First-principles data

## Sc6O5 (space group C2/m)
r2SCAN results
scandium 3d density of states at the Fermi energy per eV per scandium atom: 0.77
oxygen 2p density of states at the Fermi energy per eV per oxygen atom: 0.064

## PdSrP (space group P-6m2)
r2SCAN results
strontium 4d density of states at the Fermi energy per eV per strontium atom: 0.20
palladium 4d density of states at the Fermi energy per eV per palladium atom: 0.36
phosphorus 3p density of states at the Fermi energy per eV per phosphorus atom: 0.55

## In5PdSc (space group P4/mmm)
r2SCAN results
scandium 3d density of states at the Fermi energy per eV per scandium atom: 0.71
palladium 4d density of states at the Fermi energy per eV per palladium atom: 0.20
indium 5s density of states at the Fermi energy per eV per indium atom: 0.11
indium 5p density of states at the Fermi energy per eV per indium atom: 0.22

## Rh2RuSc3Ge3 (space group Amm2)
r2SCAN results
scandium 3d density of states at the Fermi energy per eV per scandium atom: 0.38
ruthenium 4d density of states at the Fermi energy per eV per ruthenium atom: 0.59
rhodium 4d density of states at the Fermi energy per eV per rhodium atom: 0.32
germanium 4s density of states at the Fermi energy per eV per germanium atom: 0.015
germanium 4p density of states at the Fermi energy per eV per germanium atom: 0.24